Computed values

Within DFT-PBEsol, Ga(B) in Fe2Rh6B [Fm-3m] (substituted fraction x = 1/4) is found to have an electronic density of states near the Fermi level (within about 0.4 eV) of 0.964 states/eV per atom, an electron spin polarization in an energy window around E_F of -5.55 %, a net spin magnetic moment per cell of 32.91 μB and a largest atomic spin magnetic moment of 3.302 μB.

Neutral Al(Pt) (site 1 of 2) in Pt3Cu2Al10 [C2/m] (supercell size: 45 atoms) was studied in BLYP, where its electronic density of states near the Fermi level (within about 0.4 eV) equals 0.332 states/eV per atom.

Within DFT-r2SCAN, Ti(Hf) in HfSb2 [P4/nmm] (substituted fraction x = 1/8) is found to have a lattice parameter along the a axis of 4.110 Å, a c-axis lattice parameter of 8.533 Å, an average distance from the dopant site to its 9 nearest neighbors of 3.024 Å and a per-atom volume change ΔV/V_0 of -0.804 %.

Neutral Ge(Pd) (14-fold site) in La2Pd5Ge2 [P4/mmm] (36-atom host supercell, chemical potentials taken from the elemental phases) was studied in r2SCAN+SOC (remark: doubtful: it includes the strain energy of another functional's geometry), where its energy of formation equals 0.79 eV.

Within SevenNet-l3i5 (machine-learned potential), In3ScO6 [R-3] is found to have a ΔE_f of -2.04 eV per atom.

the CoZnSn(0 1 0) surface [Ama2] (d_slab = 8.1 Å) was studied in r2SCAN+rVV10, where its net magnetic moment μ equals 0.45 Bohr magnetons per atom.

Y8Ag2Ga [C2/m] was studied in SCAN+rVV10 (remark: doubtful: it includes the strain energy of another functional's geometry), where its ΔE_f equals -0.30 eV per atom.

Within r2SCAN+D3(BJ), the Ta3O7F(0 1 0) surface [Cmmm] (d_slab = 16.0 Å) is found to have an E_surf of 1.51 J m-2.

Within DFT-PBEsol, a (010)-oriented film of LuYO4 (≈7-Å-thick layer with the outermost Lu substituted by La, indices in the ordered crystal's lattice basis) is found to have a mean nearest-neighbour distance of 1.949 Å, a distance between the outermost atomic planes of 5.749 Å and a distance from a substituent to the closest unsubstituted atom of the slab of 2.269 Å.

Within rev-vdW-DF2, Sb2S2Te [R-3m] is found to have a V/N of 26.9 A^3/atom.

Experimentally, undoped MgSiO3 (enstatite, Pbca) has a band gap of 8.8 eV (300 K, normal-incidence specular reflectance). Within DD-PBE0, Pb substituting for Si in bridgmanite (MgSiO3) [Pnma] (12.5% Pb) is found to have a calculated max. energy gap near E_F of 6.707 eV and a calculated gap between the highest occupied and lowest unoccupied levels of 6.707 eV.

Zr3PdPtNiAl3 [P-6] was studied in DFT-HSE06 (remark: doubtful: it includes the strain energy of another functional's geometry), where its formation energy referenced to the P-62m phases of Zr3Pt2NiAl3 and Zr3Pd2NiAl3 equals -0.959 meV/atom.

Within r2SCAN+rVV10+SOC, Pt(In) in L12 Ag3In (substituted fraction x = 1/8) is found to have an electronic density of states near the Fermi level (within about 0.4 eV) of 0.288 states/eV per atom.

Within DFT-HSE06, Li(Sn) in Sn6SiO8 [I-4m2] (substituted fraction x = 1/12) (remark: doubtful) is found to have a calculated max. energy gap near E_F of 1.396 eV, a net spin magnetic moment per cell of 0.500 μB and a largest atomic spin magnetic moment of 0.028 μB.

The (10-10) surface of Na2ThF6 [P321] (5.2 Å film) was studied in PET-MAD-S 1.6+D3(BJ) (machine-learned potential), where its E_surf equals 0.53 J m-2.

Within DFT-r2SCAN, neutral V(Pd) in LaPdBi2 [C2/m] (32-atom host supercell, chemical potentials taken from the elemental phases) is found to have an energy of formation of 0.72 eV.